Simulation summary

BaCa8P6 (R-3)
functional: PBEsol
density: 2.630 g/cm³
mean distance to the nearest neighbour: 2.849 Å
lattice constant a: 8.089 Å
lattice constant c: 21.52 Å
mean distance from P to its 7 nearest neighbours: 2.997 Å